| Formula | System | Functional | Remark | log10 of the equilibrium fractional coverage by the intact molecule at 250 °C, ignoring reactions |
|---|---|---|---|---|
| a-HfO₂ with a surface OH coverage of 6.7 per nm² | ZrCl4 adsorbed on a full inhibitor layer of aniline (bound by aniline + OH* → C6H6N* + H2O; 4.2 per nm²), less one molecule per cell,, 1.19 nm² cell, gas at 10 Pa | transition-state theory on HSE06-D3(BJ)//r²SCAN+rVV10 | not checked against measurements; one patch of a glass that a learned potential made; with estimated vibrations | 0.0 |